First-principles data

1. double perovskite OsNiBa2O6, S atom occupying an O lattice site (S_{O}), 1 in 24: r²SCAN DOS within ~0.4 eV of EF 0.296 states/eV per atom, degree of spin polarisation around EF 95.97 %, total spin moment per cell 16 μB, largest local magnetic moment (spin contribution) 1.738 μB
2. SnLa4PTe2 [P2/m], neutral La vacancy (V_{La}) (next to 2 P, 1 Sn and 3 Te), 32-atom cell: r²SCAN DOS within ~0.4 eV of EF 0.248 states/eV per atom
3. Zn6AuAgIr [Cm]: SOGGA DOS within ~0.4 eV of EF 0.263 states/eV per atom
4. MoWNb2 [F-43m]: HSE06 DOS within ~0.4 eV of EF 0.538 states/eV per atom
5. B2 TiCo [Pm-3m]: MS1 DOS within ~0.4 eV of EF 0.597 states/eV per atom, degree of spin polarisation around EF 53.83 %, largest local magnetic moment (spin contribution) 1.370 μB
6. CrV2Ti3C6 [C2/m]: r²SCAN DOS within ~0.4 eV of EF 0.417 states/eV per atom
7. Al5BN3As3 [P3m1]: mBEEF DOS within ~0.4 eV of EF 0.069 states/eV per atom
8. Nb9Mo7 [Pm-3m], Ta substituting for Nb (next to 8 Nb), 1 in 18: r2SCAN+SOC DOS within ~0.4 eV of EF 0.751 states/eV per atom
9. GaCuPd4As [P4/mmm], neutral He interstitial (He_{i}), 28-atom cell: r2SCAN+D3(BJ)-ATM DOS within ~0.4 eV of EF 0.388 states/eV per atom
10. AgAu4Mn [P4/mmm]: rMS-RPBEl (remark: not the ground state) DOS within ~0.4 eV of EF 0.322 states/eV per atom, degree of spin polarisation around EF -14.16 %, largest local magnetic moment (spin contribution) 4.154 μB
11. W3Se2 [I4/mmm]: rVV10 DOS within ~0.4 eV of EF 0.806 states/eV per atom
12. Sn3Ti3ZrHf2 [Amm2]: BLYP DOS within ~0.4 eV of EF 0.790 states/eV per atom
13. CGe3 [Pmmn]: BEEF-vdW DOS within ~0.4 eV of EF 0.076 states/eV per atom
14. Pd3BaGe [Imma]: TM DOS within ~0.4 eV of EF 0.425 states/eV per atom
15. NiNb2Si2 [C2/m]: r2SCAN+rVV10 DOS within ~0.4 eV of EF 0.313 states/eV per atom
16. SrPdGe3 [I4mm], neutral Xe interstitial, 25-atom cell: HSE03 DOS within ~0.4 eV of EF 0.266 states/eV per atom
17. Ir3ScB2 [P6/mmm]: HSE03 (remark: doubtful: the cell's symmetry or starting geometry may have kept it from a lower structure) DOS within ~0.4 eV of EF 0.197 states/eV per atom
18. CaLaPd4Ge2 [P-6m2]: PBEsol DOS within ~0.4 eV of EF 0.570 states/eV per atom
19. A15 IrV3, Sb atom occupying an Ir lattice site (Sb_{Ir}), 1 in 8: HSE06 DOS within ~0.4 eV of EF 0.544 states/eV per atom
20. GaIn4Te4Se [Imm2], neutral In-on-Te antisite (In_{Te}) (site 2 of 4), 30-atom cell: mBEEF DOS within ~0.4 eV of EF 0.354 states/eV per atom
21. AlZn3Sr2 [P-6m2]: HSE06 DOS within ~0.4 eV of EF 0.510 states/eV per atom
22. PdHf7N8 [Cm], far pair: HSE06 (remark: doubtful: a label or description may not fit the structure that was computed) DOS within ~0.4 eV of EF 0.179 states/eV per atom
23. alpha′-FeCo, Cu atom occupying a Fe lattice site (Cu_{Fe}), 1 in 16: r²SCAN DOS within ~0.4 eV of EF 0.329 states/eV per atom, degree of spin polarisation around EF -15.42 %, total spin moment per cell 72.29 μB, largest local magnetic moment (spin contribution) 3.067 μB
24. L21 AlCo2Ta, Ga atom occupying a Co lattice site (Ga_{Co}), 1 in 16: r²SCAN DOS within ~0.4 eV of EF 0.166 states/eV per atom, degree of spin polarisation around EF 86.02 %, total spin moment per cell 16 μB, largest local magnetic moment (spin contribution) 1.260 μB